Computed values

YSb3Te6 in P2_1/m; DFT-HSE06; theoretical bandgap: 0.70 eV
Ni2Rh5 in I4/mmm; DFT-r2SCAN (remark: metallic, and in good metals electrons carry most of the heat); Pugh's ductility index (B/G): 1.82; longitudinal speed of sound: 6.13 km/s; transverse sound velocity: 3.45 km/s; mean acoustic wave velocity: 3.84 km/s; Debye temperature TD: 487 K; amorphous limit of the lattice thermal conductivity: 1.3 W/(m K)